DFT results

tetragonal NdNi2Sn2 (P4/nmm), (111)-oriented surface, no spin
functional: DFT-r2SCAN
electron work function: 4.03 eV

triclinic Tl2SiS3 (P-1), (010)-oriented surface
functional: r2SCAN+rVV10
semilocal ionisation potential IP = E_vac − E_V: 5.09 eV
electron affinity χ from a semilocal functional: 2.90 eV

tetragonal Ca3MgSe4 (P4/mmm), Se-site Br
functional: a hydrogen-like model (on r2SCAN+rVV10's band mass)
remark: a hydrogen-like estimate
deepest defect level from the nearest band edge (HSE06): 0.01 eV
E_C − E_D of the dopant (HSE06): 0.01 eV

hexagonal Hf5NiSn3 (P6_3/mcm), (11-20)-oriented surface, no spin
functional: DFT-r2SCAN
specific surface energy: 1.59 J m-2

Lu3SnC (Pm-3m)
functional: r2SCAN+rVV10
net magnetic moment μ: 0.00 Bohr magnetons per atom

hexagonal LaIr3Ge2 (P6/mmm)
functional: r2SCAN+rVV10
density ρ: 13.59 g/cc
E_compound − E_competing phases: 8 meV atom⁻¹
energy of cohesion: 6.58 eV atom⁻¹
electronic density of states at the Fermi level N(E_F): 0.22 per eV per atom

tetragonal CuZn2InSe4 (I-42m)
functional: r2SCAN+rVV10
density ρ: 5.57 g/cc
E_compound − E_competing phases: 5 meV atom⁻¹
energy of cohesion: 3.30 eV atom⁻¹

tetragonal Hg2GeSe4 (I-4)
functional: r2SCAN+rVV10
E_f: -0.29 eV atom⁻¹